At the r2SCAN+rVV10 level, a (111) SrTiO3/SrZrO3 perovskite SL (alternating layers 1 and 1 cation planes thick, mechanically free) (remark: not checked against measurements) shows an energy relative to 0.5 perovskite SrTiO3 + 0.5 perovskite SrZrO3 of 66.0 meV per formula unit.